* gas-phase dissociative ionization e⁻ + HfCp(OMe)2 → HfCp(OMe)⁺ + OCH3 + 2 e⁻: r2SCAN-D4//ωB97X-D3(BJ) (remark: not checked against measurements) thermodynamic threshold (T = 0 K) 10.81 eV
* gas-phase dissociative electron attachment e⁻ + MnCpF → MnCp⁻ + F: B2GP-PLYP-D3(BJ)//ωB97X-D3(BJ) (remark: not checked against measurements) thermodynamic threshold (T = 0 K) 4.68 eV
* gas-phase ion-pair formation e⁻ + InMe3(OH2) → InMe2(OH2)⁺ + CH3⁻ + e⁻: CCSD(T)//ωB97X-D3(BJ) (remark: not checked against measurements) thermodynamic threshold (T = 0 K) 7.93 eV
* e + MoCl₂(CO) → CO + MoCl₂+ + 2e (dissociative ionization, gas phase): CCSD(T)//ωB97X-D3(BJ) (remark: not checked against measurements; a ground state's spin is unsure) thermodynamic threshold (T = 0 K) 9.59 eV
* the gas-phase dissociative ionization e⁻ + Rh(OH)3 → Rh(OH)2⁺ + OH + 2 e⁻: PBE0-D3(BJ)//ωB97X-D3(BJ) (remark: not checked against measurements; a ground state's spin is unsure) thermodynamic threshold (T = 0 K) 11.80 eV
* gas-phase dissociative electron attachment e⁻ + Ta(NtBu)Cl → Ta(NtBu) + Cl⁻: r2SCAN-D4//ωB97X-D3(BJ) (remark: not checked against measurements) thermodynamic threshold (T = 0 K) 1.25 eV
* gas-phase ion-pair formation e⁻ + PEt → P⁻ + C2H5⁺ + e⁻: CCSD(T)//ωB97X-D3(BJ) (remark: not checked against measurements) thermodynamic threshold (T = 0 K) 9.92 eV
* gas-phase ion-pair dissociation e⁻ + WCl₂Br₂ → WCl₂Br⁺ + Br⁻ + e⁻: r2SCAN-D4//ωB97X-D3(BJ) (remark: not checked against measurements; a ground state's spin is unsure) thermodynamic threshold (T = 0 K) 8.09 eV
* gas-phase electron-impact dissociative ionization e + ReOBr → ReO⁺ + Br + 2e: CCSD(T)//ωB97X-D3(BJ) (remark: not checked against measurements; some of this molecule's thresholds have a large triples correction; a ground state's spin is unsure) thermodynamic threshold (T = 0 K) 12.49 eV
* the gas-phase dissociative ionization e⁻ + InCl2(OEt) → InCl(OEt)⁺ + Cl + 2 e⁻: CCSD(T)//ωB97X-D3(BJ) (remark: not checked against measurements) thermodynamic threshold (T = 0 K) 11.28 eV
* gas-phase ion-pair formation e⁻ + SiCl(NMe2) → Si(NMe2)⁺ + Cl⁻ + e⁻: ωB97M-V//ωB97X-D3(BJ) (remark: not checked against measurements) thermodynamic threshold (T = 0 K) 7.26 eV
* gas-phase dissociative electron attachment e⁻ + Zr(OiPr) → Zr + OiPr⁻: PBE0-D3(BJ)//ωB97X-D3(BJ) (remark: not checked against measurements; an atom's spin-orbit lowering may be too small) thermodynamic threshold (T = 0 K) 3.19 eV
* gas-phase dissociative ionization e⁻ + VO(OiPr)2 → V(OiPr)2 + O⁺ + 2 e⁻: PBE0-D3(BJ)//ωB97X-D3(BJ) (remark: not checked against measurements) thermodynamic threshold (T = 0 K) 19.56 eV
* the gas-phase ion-pair formation e⁻ + ZrF4(SMe2) → ZrF3(SMe2)⁺ + F⁻ + e⁻: r2SCAN-D4//ωB97X-D3(BJ) (remark: not checked against measurements) thermodynamic threshold (T = 0 K) 9.23 eV
* gas-phase dissociative ionization e⁻ + WO2H(OiPr) → WO2(OiPr) + H⁺ + 2 e⁻: PBE0-D3(BJ)//ωB97X-D3(BJ) (remark: not checked against measurements) thermodynamic threshold (T = 0 K) 17.00 eV
* gas-phase ion-pair dissociation e⁻ + SiHF₂I → SiHF₂⁺ + I⁻ + e⁻: CCSD(T)//ωB97X-D3(BJ) (remark: not checked against measurements) thermodynamic threshold (T = 0 K) 8.73 eV
* gas-phase dissociative ionization e⁻ + Sb(SiMe3) → Sb + SiMe3⁺ + 2 e⁻: ωB97M-V//ωB97X-D3(BJ) (remark: not checked against measurements) thermodynamic threshold (T = 0 K) 8.44 eV
* dissociation of an isolated Si₂H₅Cl molecule into SiH₂ClSiH₂ and H⁻ upon capture of a free electron, parent molecule: chlorodisilane: ωB97M-V//ωB97X-D3(BJ) (remark: not checked against measurements) thermodynamic threshold (T = 0 K) 3.01 eV
* the gas-phase dissociative ionization e⁻ + GaMe2(PH3) → GaMe2 + PH3⁺ + 2 e⁻: PBE0-D3(BJ)//ωB97X-D3(BJ) (remark: not checked against measurements) thermodynamic threshold (T = 0 K) 10.08 eV
* gas-phase ion-pair dissociation e⁻ + ZrF(OH)₃ → Zr(OH)₃⁺ + F⁻ + e⁻: PBE0-D3(BJ)//ωB97X-D3(BJ) (remark: not checked against measurements) thermodynamic threshold (T = 0 K) 9.65 eV
* the gas-phase dissociative electron attachment e⁻ + MoHCl3 → MoCl3 + H⁻: ωB97M-V//ωB97X-D3(BJ) (remark: not checked against measurements) thermodynamic threshold (T = 0 K) 1.59 eV
* gas-phase electron-impact dissociative ionization e + SiFClBr₂ → SiFClBr⁺ + Br + 2e: CCSD(T)//ωB97X-D3(BJ) (remark: not checked against measurements) thermodynamic threshold (T = 0 K) 11.97 eV
* gas-phase electron-impact dissociative ionization AsCl + e⁻ → As⁺ + Cl + 2e⁻: B2GP-PLYP-D3(BJ)//ωB97X-D3(BJ) (remark: not checked against measurements; an atom's spin-orbit lowering may be too small) thermodynamic threshold (T = 0 K) 12.76 eV
* gas-phase dissociative electron attachment e⁻ + HMe-amd → CH3NC(CH3)NH + CH3⁻, parent molecule: N,N'-dimethylacetamidine: CCSD(T)//ωB97X-D3(BJ) (remark: not checked against measurements) thermodynamic threshold (T = 0 K) 3.28 eV
* the gas-phase dissociative ionization e⁻ + InMe(NHMe) → InMe⁺ + NHMe + 2 e⁻: CCSD(T)//ωB97X-D3(BJ) (remark: not checked against measurements) thermodynamic threshold (T = 0 K) 8.73 eV
* I⁺ fragment ion production via e⁻ + SnBrI₃ → SnBrI₂ + I⁺ + 2e⁻ in the gas phase: CCSD(T)//ωB97X-D3(BJ) (remark: not checked against measurements) thermodynamic threshold (T = 0 K) 12.53 eV
* gas-phase ion-pair dissociation e⁻ + LaF₃ → LaF₂⁺ + F⁻ + e⁻: ωB97M-V//ωB97X-D3(BJ) (remark: not checked against measurements) thermodynamic threshold (T = 0 K) 8.95 eV
* the gas-phase dissociative ionization e⁻ + BiOCl → BiCl⁺ + O + 2 e⁻: r2SCAN-D4//ωB97X-D3(BJ) (remark: not checked against measurements) thermodynamic threshold (T = 0 K) 11.76 eV
* gas-phase ion-pair formation e⁻ + IrCp(CO)(CNMe) → IrCp(CO)⁺ + CNMe⁻ (as loosely held pieces) + e⁻, CNMe: methyl isocyanide: PBE0-D3(BJ)//ωB97X-D3(BJ) (remark: not checked against measurements) thermodynamic threshold (T = 0 K) 10.37 eV
* the gas-phase dissociative electron attachment e⁻ + SiH2(NCMe) → SiH2⁻ + MeCN, NCMe: acetonitrile: B2GP-PLYP-D3(BJ)//ωB97X-D3(BJ) (remark: not checked against measurements) thermodynamic threshold (T = 0 K) -0.12 eV
* the gas-phase dissociative ionization e⁻ + LaF → La + F⁺ + 2 e⁻: r2SCAN-D4//ωB97X-D3(BJ) (remark: not checked against measurements; includes a large, rough spin-orbit shift; an atom's spin-orbit lowering may be too small) thermodynamic threshold (T = 0 K) 24.14 eV
* gas-phase electron-impact dissociative ionization e + MoO₂Cl(OH) → MoOCl(OH)⁺ + O + 2e: B2GP-PLYP-D3(BJ)//ωB97X-D3(BJ) (remark: not checked against measurements) thermodynamic threshold (T = 0 K) 15.02 eV